DFT results

Within WC, diamond cubic Si (space group Fd-3m, #227) is found to have a polycrystalline longitudinal sound velocity of 8.666 km s⁻¹, a S-wave velocity of the polycrystalline material of 5.139 km s⁻¹ and an elastic-constant Debye temperature TD of 621.4 K. Experimentally, it has a longitudinal speed of sound of 8429 m/s, a transverse speed of sound of 5.33 km/s and a Debye temperature of 640 K (bulk value).
Within r2SCAN+rVV10, neutral Si_Fe in ε-FeSi (32-atom cell) (remark: doubtful: the moment doesn't fit the electron count, so bands are partly filled on this k-mesh) is found to have a total spin magnetic moment of the cell of 9.848 Bohr magnetons and a largest on-site spin moment of 1.269 Bohr magnetons.
Within HSE, the (11-20) CuPt-ordered AlAs2Ga surface (8.1 Å film) is found to have an E_vac − E_VBM of 5.59 eV.
Within HSEsol, tetragonal MgTe2Zn (space group P-4m2, #115) is found to have a calculated largest gap near EF of 2.428 eV and a calculated ε(lowest unoccupied) − ε(highest occupied) of 2.428 eV.